DFT results

We ran HSE06 hybrid DFT on C on N's site next to Hf on Al's site in wurtzite AlN in P63mc (charge +1, spin 1/2, about C3v symmetry, nucleus: Al with 4 N at 1.89 to 1.90 Å, 2.87 Å from the atom with the most spin) (remark: the isotropic part lacks core polarization) and found that its isotropic hyperfine parameter a for ²⁷Al is 7.15 MHz and its axial part b of the aluminum-27 hyperfine interaction (A∥ = A_iso + 2b) is 0.34 MHz.